First-principles data

formula  case  functional  remark  result
the reaction Mo(acac)3* + O* → Mo(CH3C(O)CC(CH3)O)(acac)2* + OH* on Mo(110)  acac: acetylacetonate  harmonic transition-state theory on rev-vdW-DF2  this method missed its lab check on barriers; the barrier may be too low, as DFT didn't follow the whole path  base-10 logarithm of the per-site forward rate constant in s⁻¹ at 200 °C and unit coverages -4.7; base-10 logarithm of the per-site forward rate constant in s⁻¹ at 300 °C and unit coverages -1.7; base-10 logarithm of the per-site forward rate constant in s⁻¹ at 400 °C and unit coverages 0.4; log₁₀(k_−1/s⁻¹), reverse step, per site with θ = 1 for each reacting adsorbate, T = 300 °C 4.8
the reaction HI* → H* + I* on Si-terminated IrSi(011) (axes b < a < c)  -  harmonic transition-state theory on r2SCAN+rVV10//rev-vdW-DF2  the same calculation in rev-vdW-DF2 missed its lab check on barriers; the saddle is mainly another motion than the bond's breaking  log10 k_fwd (s⁻¹) at 200 °C 12.0; log10 k_fwd (s⁻¹) at 300 °C 12.1; log10 k_fwd (s⁻¹) at 400 °C 12.3; log₁₀(k_−1/s⁻¹), reverse step, per site with θ = 1 for each reacting adsorbate, T = 300 °C -1.4; log10 of the reaction probability per incident gas molecule at 300 °C 0.0
reaction Ru(tmm)(CO)3* → Ru(CH2C(CH)CH2)(CO)3* + H* on Ru(0001)  tmm: trimethylenemethane  harmonic transition-state theory on rev-vdW-DF2  this method missed its lab check on barriers  log10 k_fwd (s⁻¹) at 200 °C 10.1; log10 k_fwd (s⁻¹) at 300 °C 10.5; log10 k_fwd (s⁻¹) at 400 °C 10.9; log10 of the reaction probability per incident gas molecule at 300 °C 0.0
reaction Al(hfac)(CH3)2* → Al(CH3)2* + hfac* on Rh(111)  hfac: hexafluoroacetylacetonate  harmonic transition-state theory on r2SCAN+rVV10//rev-vdW-DF2  the same calculation in rev-vdW-DF2 missed its lab check on barriers; a bond is so stretched that an adsorbate may be little more than its pieces; DFT didn't follow the whole path; the slab's lower magnetic state isn't used  log10 k_fwd (s⁻¹) at 200 °C 1.3; log10 k_fwd (s⁻¹) at 300 °C 3.5; log10 k_fwd (s⁻¹) at 400 °C 5.1
splitting of chemisorbed MoO(OH) into adsorbed MoO2 and a hydrogen adatom on Si-terminated MoSi2(112) with the tetragonal structure  -  harmonic transition-state theory on optB88-vdW//rev-vdW-DF2  the same calculation in rev-vdW-DF2 missed its lab check on barriers  log10 k_fwd (s⁻¹) at 200 °C 4.2; log10 k_fwd (s⁻¹) at 300 °C 5.6; log10 k_fwd (s⁻¹) at 400 °C 6.6; log₁₀(k_−1/s⁻¹), reverse step, per site with θ = 1 for each reacting adsorbate, T = 300 °C -0.5
the reaction Ir(acac)3* → Ir(acac)2* + acac* on Ir(111) precovered with 1.2 acac per nm²  1.61 nm² cell, acac: acetylacetonate  harmonic transition-state theory on r2SCAN+rVV10//rev-vdW-DF2  the same calculation in rev-vdW-DF2 missed its lab check on clean surfaces' barriers; the barrier may be far too high, as the path may not begin at the reactant's lowest pose; DFT didn't follow the whole path; may be too fast, as any rise to the separated fragments isn't counted  log10 k_fwd (s⁻¹) at 200 °C -0.9; log10 k_fwd (s⁻¹) at 300 °C 1.7; log10 k_fwd (s⁻¹) at 400 °C 3.5
surface decomposition of Al(CH3)2Cl* to Al(CH3)2* + Cl* on the Al termination of θ-CuAl2(001)  -  harmonic transition-state theory on rev-vdW-DF2  this method missed its lab check on barriers  log10 k_fwd (s⁻¹) at 200 °C 8.1; log10 k_fwd (s⁻¹) at 300 °C 8.8; log10 k_fwd (s⁻¹) at 400 °C 9.3; log₁₀(k_−1/s⁻¹), reverse step, per site with θ = 1 for each reacting adsorbate, T = 300 °C 12.0; log10 of the reaction probability per incident gas molecule at 300 °C 0.0